Formula; Symmetry; System; Method; Remark; Width-normalised ballistic conductance for a chemical potential shift of -0.2 eV [G₀/nm]; Width-normalised ballistic conductance for a chemical potential shift of -0.1 eV [G₀/nm]; Width-normalised ballistic conductance for a chemical potential shift of +0.1 eV [G₀/nm]; Width-normalised ballistic conductance for a chemical potential shift of +0.2 eV [G₀/nm]
Ir; Fm-3m, cubic; suspended (111)-oriented film, 0.67 nm in thickness,, 3 layers of atoms, upper face decorated with ordered nitrogen adatoms (7.8 nm⁻²), J ∥ [10-1], T = 300 K; RPBE on rescaled r²SCAN geometries; not checked against measurements; 12.1; 11.9; 11.1; 10.7